[HSE06] 4H-SiC (space group P63mc), B on Si's site, on the 2b site with 4 C neighbours at a mean 1.89 Å: displacement of B from the lattice site in charge state 0 = 0.30 angstrom